Calculated properties

[PBE] CoMnTiV (P4mm, tetragonal): density of states within about 0.2 eV of the Fermi level = 0.829 states/eV per atom, mean Fermi velocity = 2.389 10⁵ m/s, spin polarisation near the Fermi level = 52.15 %, largest spin moment on one atom = 0.805 μB